{"compound": "Sc5CN4", "space_group": "I4/m", "system": "neutral nitrogen vacancy defect (VN), 30-atom cell", "method": "TM", "remark": "doubtful: the average over energy may be far from the value at the Fermi level itself, and can even change the other way", "density of states within about 0.4 eV of the Fermi level [states/eV per atom]": 0.169}
{"compound": "Ca2Ni4InSi3", "space_group": "P-4m2", "system": "neutral Si vacancy (4-fold site), 30-atom cell", "method": "DFT-HSE06", "density of states within about 0.4 eV of the Fermi level [states/eV per atom]": 0.419}